r2SCAN ΔSCF run on amorphous In-Ga-Zn oxide (In:Ga:Zn = 10:1:1), metal with a share of the trapped electrons at an O vacancy (charge 0) (remark: not checked against measurements; a learned potential made the glass; most sites may ionize in a larger cell; some sites include a lasting rearrangement of the glass) finished: mean In 3d core-level binding-energy shift over 27 In sites (relative to the In mean in the defect-free film) = -0.31 eV, minimum In 3d core-level binding-energy shift over 27 In sites (relative to the In mean in the defect-free film) = -0.82 eV, In 3d chemical shift with respect to the average In 3d binding energy in the defect-free film, highest of 27 sites where that atom is indium = 0.18 eV, In 3d ΔBE spread (1σ over the 27 selected sites that are In) = 0.24 eV, mean In 3d binding energy of the 3 sites bound to 3 O minus that of all In atoms in the defect-free film = -0.07 eV, mean In 3d binding energy of the 15 sites bound to 4 O minus that of all In atoms in the defect-free film = -0.37 eV
r2SCAN+rVV10 run on Si(001) surface with a 2×1 surface unit cell and H termination, reaction BCl3(g) + H* → BCl2* + HCl(g) (exchange with a surface group; the two bonds swap partners) at a surface Si atom, 2.36 nm² cell (remark: not checked against measurements) finished: activation energy from the adsorbed state = 1.45 eV, E_TS relative to separated reactants = 1.19 eV, backward barrier from the adsorbed products = 0.79 eV, overall energy barrier including desorption (largest rise from any state to a later one) = 1.45 eV
r2SCAN+rVV10 run on ZrO2, polar orthorhombic phase (Pca21), stress-free finished: cell volume per cation = 33.89 Å3, mean polar displacement of the anions from their fluorite sites = 0.289 Å
r2SCAN+rVV10 run on α-quartz SiO2(10-10) with 7.6 vicinal silanols per nm², reaction O-H* + SiMe3(NMe2) → O-SiMe3* + HNMe2 (first ligand exchange), 1.31 nm² cell (remark: not checked against measurements) finished: pre-reaction adsorption energy, negative when bound = -1.02 eV, overall reaction energy at the best site found, separated reactants to separated products = -0.88 eV
ωB97M-V/SMD//B3LYP-D4 run on aqueous oxidation of the Ge-Ge bond of GeH2(GeH3)-GeH3 (a cluster model of germanium) by H2O2 with F⁻, 3 further explicit waters, etchant at 1 mol/L, its parts already together, one-step oxidation (remark: this method missed its lab check; probably too high, as this functional overestimates saddles with a long O-O bond; ωB97M-V's barriers for Ge and SiGe are far above those from measured etch rates) finished: gas-phase electronic contribution to the activation free energy at 25 °C = 123.6 kJ mol⁻¹, solvation contribution to the Gibbs free energy of activation (implicit solvent, 25 °C) = 4.4 kJ mol⁻¹, zero-point correction to the Gibbs free energy barrier at 25 °C = -5.2 kJ mol⁻¹, thermal correction to ΔH‡ at 25 °C (ZPE not included) = 4.0 kJ mol⁻¹, contribution of the entropy of activation to ΔG‡ at 25 °C (−TΔS‡) = 45.0 kJ mol⁻¹
PBEsol on rescaled r2SCAN geometries run on tantalum nitride (space group P-6m2), freestanding 0.72 nm (0001) film, 5 atomic layers, both faces Ta-terminated, with 6.7 N atoms/nm² adsorbed in an ordered layer on the top face, 300 K, current along [11-20] (remark: not checked against measurements) finished: Sharvin conductance per width G_Sh/W at a Fermi-level offset of -0.2 eV = 8.29 G₀/nm, Sharvin conductance per width G_Sh/W at a Fermi-level offset of -0.1 eV = 8.15 G₀/nm, Sharvin conductance per width G_Sh/W at a Fermi-level offset of +0.1 eV = 7.01 G₀/nm, Sharvin conductance per width G_Sh/W at a Fermi-level offset of +0.2 eV = 6.94 G₀/nm
r2SCAN-D4//PBE0-D3(BJ) run on gas-phase reaction HMe-amd → CH3NC(CH3)NCH2 + H2, HMe-amd: N,N'-dimethylacetamidine (remark: the same calculation in ωB97M-V missed its lab check on main-group barriers) finished: activation enthalpy ΔH‡ at 298 K, one step = 290.4 kJ mol⁻¹
r2SCAN meta-GGA run on HfO2:Nb,N (Pbcn, Nb cation fraction 3.12%, N anion fraction 1.56%), stress-free, one quasi-random Hf31NbO63N cell (remark: not checked against measurements) finished: shortest edge length of the pseudo-cubic unit cell = 4.902 Å, b_pc (a_pc ≤ b_pc ≤ c_pc) = 5.217 Å, largest of the three pseudocubic cell lengths = 5.740 Å
r2SCAN+rVV10 run on a shorted capacitor of tetragonal (P4mm) PbZr0.5Ti0.5O3 (001) between SrO-ended SrMoO3(001) electrodes, 17 cation planes thick, ending in (Zr,Ti)O2, ordered alloy, cubic perovskite SrMoO3 strained to fit the film, abrupt single-domain model, planes counted from the interface that the polarization points away from (remark: not checked against measurements) finished: average Bader charge of the cations in cation plane 7 = 2.47 e, average Bader charge of the cations in cation plane 8 = 1.40 e, average Bader charge of the cations in cation plane 9 = 2.47 e, average Bader charge of the cations in cation plane 10 = 1.40 e, average Bader charge of the cations in cation plane 11 = 2.47 e, average Bader charge of the cations in cation plane 12 = 1.40 e
rev-vdW-DF2//r2SCAN+rVV10 run on amorphous Al2O3 with 7.2 OH/nm², reaction O-H* + Si3H8 → O-SiH2(SiH3)* + SiH4, 1.11 nm² cell (remark: r2SCAN+rVV10 missed its lab check on barriers; a higher saddle may lie on the way; includes a surface proton's move; one patch of a glass that a learned potential made; other bonds change too; the slab has a lower form) finished: activation barrier from the adsorbed state = 1.09 eV
HSE06-D3(BJ)//r2SCAN+rVV10 run on Cl/Si(001)-(2×1) with ε∥ = −1.5%, reaction Sn (second layer) + Si (top layer) → Sn (top layer) + Si (second layer) (direct exchange between the top two layers; the two bonded atoms swap places directly, with no adatom or vacancy to help), 2.29 nm² cell (remark: not checked against measurements) finished: energy barrier = 3.10 eV, barrier for the reverse reaction = 3.12 eV, overall activation energy, largest rise from any state to a later one = 3.10 eV
CCSD(T)//ωB97X-D3(BJ) run on the gas-phase dissociation AgMe → Ag + CH3 (remark: not checked against measurements) finished: energy required to break the bond at T = 0 K = 1.85 eV
r2SCAN+rVV10//rev-vdW-DF2 run on C5H6(ad) → C5H5(ad) + H(ad) on the (110) facet of W (remark: the same calculation in rev-vdW-DF2 missed its lab check) finished: E_a from the adsorbed reactant = 0.24 eV, transition-state energy referenced to the vapor-phase reactant = -2.73 eV
transition-state theory on HSE06-D3(BJ)//r2SCAN+rVV10 run on amorphous Ta2O5 with 4.7 OH/nm², dicarbonyl(cyclopentadienyl)(ethyl)ruthenium adsorbed, 1.27 nm² cell (remark: not checked against measurements; one patch of a glass that a learned potential made; the slab has a lower form) finished: Arrhenius desorption activation energy of the intact molecule at 250 °C = 1.23 eV, log10 k_des (k_des in s⁻¹) for desorption of the intact molecule at 150 °C = 3.7, log10 k_des (k_des in s⁻¹) for desorption of the intact molecule at 250 °C = 6.5, log10 k_des (k_des in s⁻¹) for desorption of the intact molecule at 350 °C = 8.4, log10 k_des (k_des in s⁻¹) for desorption of the intact molecule at 450 °C = 9.7
LDA + Landauer transport run on Σ5 (310)[001] symmetric tilt GB in CsCl-type NiAl with Co on Ni sites, 3.86 solute atoms per nm² (remark: the same calculation in r2SCAN missed its lab check on pure metals' clean boundaries; the solute hardly binds there; the solute's site lies off the boundary plane; what a magnetic solute adds depends strongly on the functional; the functionals differ on the solute's moment; may not be converged; its magnetic state is unsure) finished: spin-up RA product = 1.32 fΩ m², RA_↓ = 1.39 fΩ m²
PBEsol + non-self-consistent spin-orbit coupling on rescaled r2SCAN geometries run on tungsten carbide (space group P-6m2), freestanding 4.97 nm (0001) film, 35 atomic layers, both faces W-terminated finished: DOS at E_F = 0.168 states/(eV atom)